Simulation summary

LAK on r2SCAN geometries gives an In atom (bonded to 5 O; 3.52 Å from the defect) at an O vacancy (charge +2; the missing O was bonded to 2 In and 2 Zn; nearest metals Zn at 2.1 Å, In at 2.4 Å, Zn at 2.5 Å, In at 2.7 Å and In at 3.2 Å) in amorphous InZnO_x (In/Zn = 2/1) (remark: such values missed their lab check, which had only other elements; a learned potential made the glass) a ¹¹⁵In C_Q of 200 MHz.

HSE06 on r2SCAN geometries predicts that an In atom (bonded to 5 O; to 6 O without the defect; 2.48 Å from the defect) at an O vacancy (charge +2; the missing O was bonded to 3 In; nearest metals In at 2.3 Å, In at 2.4 Å, In at 2.5 Å, Zn at 3.2 Å and In at 3.4 Å) in amorphous InGaZnO_x (In/Ga/Zn molar ratio 2/1/2) (remark: such values missed their lab check, which had only other elements; a learned potential made the glass; includes a lasting rearrangement of the glass; the sign means little, as η is near 1) has a ¹¹⁵In C_Q of 196 MHz.

r²SCAN predicts that an In atom (bonded to 5 O; 1.79 Å from the defect) at an O vacancy with one H 3.5 Å away (charge -1; as H on metal; the missing O was bonded to 2 In and 1 Ga; the metals nearest to the vacant site are In at 1.7 Å, In at 1.8 Å, In at 2.1 Å, In at 3.0 Å and In at 3.6 Å) in amorphous InGaZnO_x (In/Ga/Zn molar ratio 4/1/1) (remark: such values missed their lab check, which had only other elements; a learned potential made the glass; it may ionize in a larger cell; metals trap two of the electrons, and in HSE06 such forms are almost never as stable as charge +1) has a ¹¹⁵In C_Q of 122 MHz and a η (EFG) of 0.78.

LAK on r2SCAN geometries predicts that an In atom (bonded to 5 O; 2.77 Å from the defect) at an O vacancy with one H 4.0 Å away (charge +1; as H on metal; the missing O was bonded to 1 In and 2 Zn; the metals nearest to the vacant site are Zn at 1.8 Å, In at 2.2 Å, Zn at 2.3 Å, In at 2.8 Å and Ga at 3.1 Å) in amorphous InGaZnO4 (cooled at 270 K/ps) (remark: such values missed their lab check, which had only other elements; a learned potential made the glass; includes a lasting rearrangement of the glass) has a ¹¹⁵In C_Q of 242 MHz.

HSE06 on r2SCAN geometries predicts that an In atom (bonded to 6 O; to 5 O without the defect; 2.86 Å from the defect) at interstitial H (charge -1; as a hydroxyl; nearest metals Ga at 2.3 Å, Ga at 2.5 Å, In at 2.6 Å, Ga at 2.6 Å and In at 2.9 Å) in amorphous InGaO_x (In/Ga = 1/1) (remark: such values missed their lab check, which had only other elements; a learned potential made the glass; metals trap two of the electrons, and in HSE06 such forms are almost never as stable as charge +1; includes a lasting rearrangement of the glass; the sign means little, as η is near 1) has a ¹¹⁵In C_Q of 189 MHz.

HSE06 on r2SCAN geometries predicts that an In atom (bonded to 6 O; 2.67 Å from the defect) at an O vacancy holding two H (charge +2; as one H on metal and a hydroxyl; the missing O was bonded to 1 In, 2 Ga and 1 Zn; nearest metals Ga at 1.8 Å, Ga at 2.3 Å, In at 2.4 Å, Zn at 2.8 Å and Ga at 3.4 Å) in amorphous InGaZnO_x (In/Ga/Zn molar ratio 2/3/1) (remark: such values missed their lab check, which had only other elements; a learned potential made the glass) has a ¹¹⁵In C_Q of 256 MHz.

LAK on r2SCAN geometries gives an In atom (bonded to 6 O at 2.12 to 2.35 Å) in amorphous InGaZnO_x (In/Ga/Zn molar ratio 3/1/1) (defect-free, quenched sample 6) (remark: such values missed their lab check, which had only other elements; a learned potential made the glass) a ¹¹⁵In C_Q of -74 MHz.

r²SCAN gives an In atom (bonded to 6 O; 3.57 Å from the defect) at interstitial H (charge -1; as H on metal; nearest metals Ga at 1.6 Å, In at 1.9 Å, Ga at 2.9 Å, Ga at 3.3 Å and In at 3.6 Å) in amorphous In-Ga oxide (In:Ga = 1:2) (remark: such values missed their lab check, which had only other elements; a learned potential made the glass; usually not the lowest form at this charge) a ¹¹⁵In C_Q of -180 MHz and a η (EFG) of 0.67.

LAK on r2SCAN geometries gives an In atom (with a share of the trapped electrons; neighbours O at 2.14, 2.16, 2.29 and 2.41 Å; nearest metal Ga at 2.66 Å; 1.81 Å from the defect) at an O vacancy (charge 0; the missing O was bonded to 1 In and 2 Ga; nearest metals In at 1.8 Å, Ga at 1.8 Å, Ga at 3.0 Å, Ga at 3.1 Å and Ga at 3.5 Å) in amorphous InGaO_x (In/Ga = 1/5) (remark: such values missed their lab check, which had only other elements; a learned potential made the glass) a ¹¹⁵In C_Q of -312 MHz and a η (EFG) of 0.33.

r²SCAN gives an In atom (bonded to 4 O; 3.98 Å from the defect) at an O vacancy holding one H (charge +1; as H on metal; the missing O was bonded to 4 Zn; nearest metals Zn at 1.8 Å, Zn at 2.1 Å, Zn at 2.7 Å, Zn at 2.8 Å and Ga at 3.5 Å) in amorphous InGaZnO_x (In/Ga/Zn molar ratio 1/3/6) (remark: such values missed their lab check, which had only other elements; a learned potential made the glass) a ¹¹⁵In C_Q of -275 MHz and a η (EFG) of 0.78.

HSE06 on r2SCAN geometries gives an In atom (bonded to 5 O; 3.45 Å from the defect) at interstitial H (charge +1; as a hydroxyl; nearest metals In at 2.6 Å, In at 2.6 Å, In at 2.6 Å, In at 2.8 Å and In at 3.4 Å) in amorphous InZnO_x (In/Zn = 5/1) (remark: such values missed their lab check, which had only other elements; a learned potential made the glass) a ¹¹⁵In C_Q of 188 MHz.

LAK on r2SCAN geometries gives an In atom (bonded to 5 O; to 6 O without the defect; 2.25 Å from the defect) at an O vacancy (charge +2; the missing O was bonded to 3 In; nearest metals In at 2.3 Å, In at 2.3 Å, In at 2.6 Å, In at 3.0 Å and In at 3.5 Å) in amorphous In2O3 (remark: such values missed their lab check, which had only other elements; a learned potential made the glass; includes a lasting rearrangement of the glass) a ¹¹⁵In C_Q of 308 MHz.

LAK on r2SCAN geometries predicts that an In atom (with a share of the trapped electrons; neighbours O at 2.19, 2.19, 2.20 and 2.24 Å; nearest metal In at 3.01 Å; 2.76 Å from the defect) at interstitial H (charge -1; as a hydroxyl; nearest metals Ga at 2.7 Å, Zn at 2.7 Å, In at 2.8 Å, In at 3.0 Å and In at 3.2 Å) in amorphous InGaZnO_x (In/Ga/Zn molar ratio 10/1/1) (remark: such values missed their lab check, which had only other elements; a learned potential made the glass; it may ionize in a larger cell; metals trap two of the electrons, and in HSE06 such forms are almost never as stable as charge +1; includes a lasting rearrangement of the glass) has a ¹¹⁵In C_Q of -192 MHz and a η (EFG) of 0.50.

r2SCAN with semicore states predicts that an In atom (bonded to 5 O at 2.09 to 2.23 Å) in amorphous InGaO_x (In/Ga = 3/1) (defect-free, quenched sample 6) (remark: such values missed their lab check, which had only other elements; a learned potential made the glass) has a ¹¹⁵In C_Q of 191 MHz.

LAK on r2SCAN geometries predicts that an In atom (bonded to 5 O and 1 H; to 6 O without the defect; 2.02 Å from the defect) at an O vacancy holding two H (charge +2; as one H on metal and a hydroxyl; the missing O was bonded to 2 In and 2 Zn; nearest metals Zn at 1.9 Å, In at 2.2 Å, In at 2.5 Å, Zn at 2.6 Å and Ga at 3.3 Å) in amorphous InGaZnO_x (In/Ga/Zn molar ratio 1/1/2) (remark: such values missed their lab check, which had only other elements; a learned potential made the glass) has a ¹¹⁵In C_Q of 222 MHz.

HSE06 on r2SCAN geometries gives an In atom (bonded to 6 O; 3.73 Å from the defect) at an O vacancy (charge +2; the missing O was bonded to 1 In and 2 Ga; nearest metals In at 2.2 Å, Ga at 2.4 Å, Ga at 3.2 Å, In at 3.7 Å and Ga at 3.8 Å) in amorphous In-Ga-Zn oxide (In:Ga:Zn = 3:2:1) (remark: such values missed their lab check, which had only other elements; a learned potential made the glass) a ¹¹⁵In C_Q of 214 MHz.